First-principles data

Within HSE06 at r²SCAN's lattice, a Mg substitutional in diamond cubic elemental silicon (Fd-3m, cubic) (charge 0, C3v but nearly Td symmetry) is found to have a ⟨d(Mg–Si)⟩ (defect Mg, 4 neighbors, 64-site cell, 1 k-point) of 2.567 Å.

Substitutional Be on the In site in bixbyite diindium trioxide (1×10²⁰ cm⁻³ of Be_In defects with charge -1, C2 host site, relaxed off-site configuration, phonon scattering by free carriers ignored) was studied in HSE06 (partly with r²SCAN force constants) + T-matrix and Boltzmann transport (remark: the same calculation in r2SCAN missed its lab check on dopants that give free carriers), where its mean rate of pure mass-difference scattering of phonons by defects at 0.5 THz equals 0.012 ns⁻¹, its mean rate of pure mass-difference scattering of phonons by defects at 1 THz equals 0.18 ns⁻¹, its mean rate of pure mass-difference scattering of phonons by defects at 1.5 THz equals 0.83 ns⁻¹, its mean rate of pure mass-difference scattering of phonons by defects at 2 THz equals 2.4 ns⁻¹, its mean rate of pure mass-difference scattering of phonons by defects at 3 THz equals 11 ns⁻¹ and its mean rate of pure mass-difference scattering of phonons by defects at 4 THz equals 35 ns⁻¹.

Within r²SCAN+rVV10, adsorbed ClF3 on bare amorphous InGaZnO4 (0.86 intact molecules per nm²) (remark: not checked against measurements; partly dissociated, with a bond stretched by over 18%; one small patch, and a learned potential made the glass; at best metastable, as a reacted form is lower in r2SCAN+rVV10) is found to have an electronic adsorption energy ΔE_ads, exothermic negative of -1.30 eV.

the bcc W(110) / D023 Al3Zr(114) junction (stacking from bottom to top, 16:2 coincidence cell, strain ≤ 1.6%, close-packed rows rotated by 15° from one crystal to the next) was studied in RPBE (remark: the same calculation in r2SCAN missed its lab check; an idealized interface), where its work of adhesion between the lower W and the upper Al3Zr equals 3.27 J m⁻².

Within DD-PBE0 on HSE06 geometries, substitutional Al on the Ti site in rutile (titanium(IV) oxide) (charge +1, spin 1, about Cs symmetry, nucleus: O with 2 Ti at 1.87 to 2.06 Å and 1 Al at 1.92 Å, 2.66 Å from the atom with the most spin) is found to have a ¹⁷O hyperfine coupling (A_xx + A_yy + A_zz)/3 of -5.90 MHz, an anisotropic ¹⁷O hyperfine coupling constant b (A∥ = a + 2b) of 3.16 MHz, a C_Q(¹⁷O) of -1.96 MHz and an integrated spin magnetization in the atom's Voronoi volume of 0.071 electrons.

Within DFT (r2SCAN), interstitial H in amorphous In-Zn oxide (In:Zn = 2:1) (charge -1, with H bonded to In at 1.82 Å, In at 2.10 Å, and 2.42 Å from the nearest O) (remark: a learned potential made the glass; this method's wavenumbers just missed their lab check) is found to have a maximum harmonic vibrational wavenumber of H of 1505 cm⁻¹ and a q_Bader(H) of -0.44 e.

Within PBE0-D3(BJ)//ωB97X-D3(BJ), the gas-phase dissociative electron attachment e⁻ + BCl2(OiPr) → BCl2 + OiPr⁻ (remark: not checked against measurements) is found to have a thermochemical threshold E_th(0 K) of 4.05 eV.

Within RPBE on rescaled rev-vdW-DF2 geometries, N substituting for one Nb atom at a depth of 4.6 Å in Nb(110) (nitrogen relaxes away from the ideal site) (remark: the same calculation in rev-vdW-DF2 missed its lab check on pure metals) is found to have an E_form(N_Nb) with respect to NH3(g) − 3/2 H2(g) and solid Nb of 1.11 eV.

Within r²SCAN+rVV10, a top Mg atom (originally bonded to 5 Cl) carrying 1 hfac (the surface has 1 Cl fewer) on (10-14) MgCl2 (1.56 nm² supercell) is found to have an atomic charge of Mg from Bader analysis of 1.75 e, a net Bader charge of all ligands of -0.94 e, a displacement of the Mg atom toward the vacuum of 0.14 Å, a shortest magnesium–surface bond length of 2.39 Å and a number of unbroken bonds between the Mg atom and the surface of 4.

the gas-phase dissociative ionization e⁻ + Co(allyl)(CO) → Co(allyl)⁺ + CO + 2 e⁻ was studied in B2GP-PLYP-D3(BJ)//ωB97X-D3(BJ) (remark: not checked against measurements), where its thermochemical threshold E_th(0 K) equals 8.80 eV.

Within RPBE, H2O* on clean W2N(001) (tetragonal, β-Mo2N prototype) (0.68 intact molecules per nm²) (remark: the same calculation in r2SCAN+rVV10 missed its lab check; the surface is metastable, as it has a lower form) is found to have an electronic adsorption energy ΔE_ads, exothermic negative of -0.50 eV.

The reaction OH(surface) + HF(g) → F(surface) + H2O(g) on α-quartz SiO2(0001) with 9.7 geminal silanols per nm², following F-for-OH substitution at 6.3 per nm² (1.44 nm² supercell) was studied in HSE06//r²SCAN+rVV10 (remark: not checked against measurements), where its mean energy of reaction for building up this coverage from zero equals -0.22 eV and its avg. reaction energy, initial coverage 3.5 nm⁻², final coverage as stated equals -0.24 eV.

an adlayer of CHC on Al-terminated θ-CuAl2(001) (1.46 nm² cell) was studied in r²SCAN+rVV10//rev-vdW-DF2 (remark: not checked against measurements; the surface itself rearranges; lies above a mixture of thinner and denser layers in rev-vdW-DF2; may be far too high, as forms that rebuild the surface were set aside; the thin slab's top layer has slid), where its ΔE_f per adsorbate at 6.8 nm^-2 vs. CH4(g) and H2(g), mean equals 3.73 eV.

The Al–vacancy complex (Al_Ga–V_Ga) in wurtzite gallium mononitride (P6_3mc, hexagonal) (charge 0, spin 3/2, about Cs symmetry, nucleus: Ga with 4 N at 1.91 to 1.96 Å, 3.83 Å from the atom with the most spin, mean of 2 alike) was studied in PBEsol on HSE06 geometries (remark: the isotropic part lacks core polarization), where its ⁶⁹Ga isotropic hyperfine coupling equals -26.1 MHz and its ⁶⁹Ga anisotropic hyperfine parameter b (A∥ = a + 2b) equals 0.15 MHz.

A free-standing wire, 0.57 nm across and running along [110], of titanium(III) nitride (Fm-3m, cubic) (8 atoms per unit cell, composition Ti4N4) was studied in DFT (r2SCAN) (remark: magnetic here, unlike the bulk, perhaps spuriously), where its mean change in bond length after relaxation, relative to the as-cut structure equals -4.1 % and its largest center-to-center distance between atoms across the nanowire equals 4.6 Å.

a free-standing (201) film of 8 cation layers cut from antipolar orthorhombic (Pbca) ZrO2 (indexed on a 10.1 × 5.3 × 5.1 Å cell, with 3 H2O taken up on each face per 75 Å² cell) was studied in r²SCAN+rVV10 (remark: not checked against measurements), where its ECoN in cation layer 1 from the surface (mean of both sides) equals 5.9, its ECoN in cation layer 2 from the surface (mean of both sides) equals 6.8, its ECoN in cation layer 3 from the surface (mean of both sides) equals 6.8 and its ECoN in cation layer 4 from the surface (mean of both sides) equals 6.8.

Zn(N(CH3)2)(C2H5) adsorbed on Mo(110) was studied in rev-vdW-DF2 (remark: this method missed its lab check), where its adsorbate binding energy (negative = attractive) equals -2.68 eV and its ΔE_f [Zn(s), CH4(g), NH3(g), H2(g) reference] equals 1.80 eV.

the gas-phase fragmentation of RhCl2Br⁺ to Cl⁺ and neutral RhClBr was studied in ωB97M-V//ωB97X-D3(BJ) (remark: not checked against measurements; a ground state's spin is unsure), where its E_diss at 0 K equals 5.01 eV.

The reaction MoCl5 → MoCl4* + Cl* at a full inhibitor layer of ethanol (bound by EtOH → C2H5O* + ½ H2; 4.2 per nm²) on bare Pt(111) (1.67 nm² cell) was studied in optB88-vdW//r²SCAN+rVV10 (remark: not checked against measurements; the reference layer relaxed to a lower form), where its final-state energy with products adsorbed, relative to reactants at infinite separation equals -0.92 eV.

Within DFT (r2SCAN), the Zr–vacancy complex (Zr_Hf–V_O) in monoclinic hafnium(IV) oxide (defect charge 0, O site with CN = 4, host d(O–Hf) = 2.14–2.25 Å) (remark: such values missed their lab check) is found to have an initial-state O 1s ΔBE referenced to the defect-free host (1 atom, distance to defect center 3.1 Å, algebraic minimum over 2 nonequivalent sites at that distance) of 0.02 eV, an initial-state O 1s core-level binding energy shift relative to the pristine crystal for an atom 3.1 Å from the defect center (higher value of 2 inequivalent site types at that distance) of 0.19 eV, a defect-induced change in the 1s binding energy of one oxygen atom 3.3 Å from the center of the defect (initial-state model, relative to the perfect crystal) of 0.09 eV, a defect-induced change in the 1s binding energy of one oxygen atom 3.5 Å from the center of the defect (initial-state model, relative to the perfect crystal) of 0.00 eV, a defect-induced change in the 1s binding energy of one oxygen atom 3.8 Å from the center of the defect (initial-state model, relative to the perfect crystal) of 0.02 eV and a defect-induced change in the 1s binding energy of one oxygen atom 4.6 Å from the center of the defect (initial-state model, relative to the perfect crystal) of 0.05 eV.

Within rev-vdW-DF2 on r²SCAN+rVV10 geometries, the reaction Si-H + HF → Si-F + H2 of one molecule with one Si-H bond in a-SiCN:H with 21 at.% H (modeled as Si46N32C26H28) (at one 1.49 Å bond picked as typical, with the attacked Si bonded to H at 1.49, N at 1.80, C at 1.88 and C at 1.96 Å, and the leaving H to 1 Si) (remark: not checked against measurements; the glass is a bond-switching model; this glass's gap and easiest reactions may be those of defects) is found to have a reactant complex energy with respect to the isolated molecule and the empty glass of -0.49 eV.

Within PBE0-D3(BJ)//ωB97X-D3(BJ), the gas-phase dissociation HfF4(NMe3) → HfF4 + NMe3 (remark: not checked against measurements) is found to have a bond strength (BDE, 0 K) of 1.14 eV.

Within r²SCAN+rVV10, wurtzite Al0.75Sc0.25N with La on 8.33% of the cation sites ((0001) film at +3% biaxial strain, one quasi-random Al32Sc12La4N48 cell) (remark: not checked against measurements) is found to have an ε_⊥^S (static, E ⊥ c) of 11.33 and a c-axis static dielectric constant, strain-clamped of 17.10.

the ligand dissociation step on Ir(111) (SiHOC(CF3)(CHC(CF3)(O))* → hfac* + SiH*) (hfac: hexafluoroacetylacetonate) was studied in harmonic transition-state theory on optB88-vdW//rev-vdW-DF2 (remark: the same calculation in rev-vdW-DF2 missed its lab check on barriers), where its log10 k_fwd (s⁻¹) at 200 °C equals 6.7, its log10 k_fwd (s⁻¹) at 300 °C equals 7.9, its log10 k_fwd (s⁻¹) at 400 °C equals 8.8 and its log10(k_rev/s⁻¹) at 300 °C, per site at unit coverages equals 10.5.

the aqueous-phase reaction between SiF2(OSiH3)2 and NH3 forming SiF2(NH2)(OSiH3) and SiH3(OH) (solutes in molecular (undissociated) form, 1 M in pure water, implicit solvation only) was studied in r²SCAN-D4/SMD//B3LYP-D4 (remark: checked against only a few measurements), where its reaction Gibbs energy Δ_rG at 25 °C equals 42.3 kJ mol⁻¹.

Within HSE06 on r²SCAN geometries, an O atom (bonded to 1 In, 1 Ga and 1 Zn; 1.77 Å from the defect) at interstitial H (charge -1; as a hydroxyl; nearest metals Zn at 2.4 Å, Zn at 2.5 Å, In at 2.6 Å, In at 2.8 Å and In at 3.0 Å) in amorphous indium gallium zinc oxide with an atomic ratio of In:Ga:Zn = 2:1:1 (remark: such values missed their lab check; a learned potential made the glass; metals trap two of the electrons, and in HSE06 such forms are almost never as stable as charge +1) is found to have a ¹⁷O quadrupole coupling constant (C_Q) of 3.74 MHz.

C2H6 adsorbed on hydroxylated α-Al2O3(0001), with 15.3 bridging OH per nm² (coverage 0.73 per nm², intact) was studied in HSE06-D3//r²SCAN+rVV10 (remark: not checked against measurements), where its electronic adsorption energy ΔE_ads, exothermic negative equals -0.30 eV.

Al(N(CH3)2)Cl2* on Al/Co-terminated CoAl(110) was studied in detailed balance with unit sticking on optB88-vdW//rev-vdW-DF2 (remark: the same calculation in rev-vdW-DF2 missed its lab check on binding energies; some starts fell apart, so it may be short-lived), where its log10 of the desorption rate constant in s⁻¹ at 200 °C equals -6.0, its log10 of the desorption rate constant in s⁻¹ at 300 °C equals -1.9 and its log10 of the desorption rate constant in s⁻¹ at 400 °C equals 1.1.

the 10-cation-layer free-standing (110) slab of NaCl-type MgO (Fm-3m) (2 by 2 cell, each surface having taken up 2 NH3 for every 50 Å²) was studied in r²SCAN+rVV10 (remark: not checked against measurements), where its expansion (+) or contraction (−) of the 1–2 cation layer spacing relative to bulk (numbering starts at the outermost layer, both faces averaged) equals -2.7 %, its expansion (+) or contraction (−) of the 2–3 cation layer spacing relative to bulk (numbering starts at the outermost layer, both faces averaged) equals 0.9 %, its expansion (+) or contraction (−) of the 3–4 cation layer spacing relative to bulk (numbering starts at the outermost layer, both faces averaged) equals -0.1 %, its expansion (+) or contraction (−) of the 4–5 cation layer spacing relative to bulk (numbering starts at the outermost layer, both faces averaged) equals 0.0 % and its expansion (+) or contraction (−) of the 5–6 cation layer spacing relative to bulk (numbering starts at the outermost layer, both faces averaged) equals 0.1 %.

Within r²SCAN+rVV10//rev-vdW-DF2, RuI2/RuSi(110) (CsCl-type, Ru/Si-terminated) (remark: the same calculation in rev-vdW-DF2 missed its lab check) is found to have a formation energy with Ru(s), HI(g) and H2(g) as reference states of -2.50 eV.

The reaction B-N + HF → B-F + H-N of one molecule with one B-N bond in amorphous SiBCN (hydrogen content 8 at.%, cell composition Si28B24N54C8H10) (at one 1.44 Å bond picked for a low transition state, with the attacked B bonded to 3 N, and the leaving N to 1 H, 1 B and 1 Si at angles of 116° and 118° to the bond) was studied in PBE0-D3(BJ) on r²SCAN+rVV10 geometries (remark: not checked against measurements; the glass is a bond-switching model; this glass's gap and easiest reactions may be those of defects), where its reactant complex energy with respect to the isolated molecule and the empty glass equals -0.61 eV.

Within HSE06 on r²SCAN+rVV10 geometries, wurtzite AlN with B on 4.17% of the cation sites ((0001) film at +1% biaxial strain, one quasi-random Al46B2N48 cell, uniform polarization reversal through the layered hexagonal structure) is found to have a computed band gap (at the transition state) of 4.72 eV.